Simulation summary

- Cs3TeO4F in P-43m, -1.5% biaxial strain in the (111) plane: DFT-PBEsol (remark: without LO-TO splitting) ω_max(Γ) 769 1/cm
- ordered In0.5Al0.5As0.25Sb0.75 in #115, constrained to the In2Al2PSb3 lattice: GAM (remark: without LO-TO splitting) ω_max(Γ) 320 1/cm
- Te2Se in P63mc: r2SCAN+D3(BJ) (remark: without LO-TO splitting) ω_max(Γ) 204 1/cm
- hafnium scandium silicide (HfScSi) in #46: DFT-HSE06 (remark: without LO-TO splitting) ω_max(Γ) 315 1/cm
- TiPt2S3Se3 in Cm, -2.25% biaxial strain in the (001) plane: rVV10 (remark: without LO-TO splitting) ω_max(Γ) 388 1/cm
- Sr-Y-Cd compound SrYCd4 in #119, constrained to the SrYGa4 lattice: DFT-r2SCAN (remark: without LO-TO splitting) ω_max(Γ) 275 1/cm
- Sc-Ru-In compound Sc3Ru2In3 in #189: DFT-PBEsol (remark: without LO-TO splitting) ω_max(Γ) 242 1/cm
- Sr4Ti3O10 in I4/mmm, +1.6% biaxial strain in the (110) plane, other dimensions held: DFT-r2SCAN (remark: without LO-TO splitting) ω_max(Γ) 694 1/cm
- CrMo3Ru2 in R-3m, -2.4% biaxial strain in the (11-20) plane: DFT-r2SCAN (remark: without LO-TO splitting) ω_max(Γ) 406 1/cm
- titanium zirconium nickel antimonide (Ti2ZrNi4Sb4) in #121, shear strain of +4.5% between the [100] and [001] directions: DFT-PBEsol (remark: without LO-TO splitting) ω_max(Γ) 282 1/cm
- Hf-Ir-Cu compound HfIr2Cu in #123: rev-vdW-DF2 (remark: without LO-TO splitting) ω_max(Γ) 191 1/cm
- cobalt boride (CoB) in #62, (001) biaxial strain, ε = -0.8%: DFT-r2SCAN (remark: without LO-TO splitting) ω_max(Γ) 755 1/cm